DyMgGa [P-62m]
functional: phonons alone in r²SCAN, at 300 K
mean free path of electrons at 300 K: 22.4 nm

Sc2Tc3Si [P6_3/mmc, no. 194]
functional: phonons alone in r²SCAN, at 300 K
mean free path of electrons at 300 K: 5.2 nm

Sc2InN [P63/mmc]
functional: phonons alone in r²SCAN, at 300 K
mean free path of electrons at 300 K: 6.6 nm

MoN [P-6m2]
functional: phonons alone in PBEsol, at 300 K
mean free path of electrons at 300 K: 4.6 nm

Sc2AsSe [R-3m, no. 166]
functional: phonons alone in PBEsol, at 300 K
mean free path of electrons at 300 K: 8.2 nm

KZr5N6 [P-3m1, no. 164]
functional: phonons alone in PBEsol, at 300 K
mean free path of electrons at 300 K: 3.6 nm

MoPt2 [Immm, no. 71]
functional: phonons alone in PBEsol, at 300 K
mean free path of electrons at 300 K: 7.2 nm

Y6Rh5Cu [Cmmm, no. 65]
functional: phonons alone in r²SCAN, at 300 K
mean free path of electrons at 300 K: 12.6 nm
phonon-limited resistivity at 300 K: 14.09 μΩ cm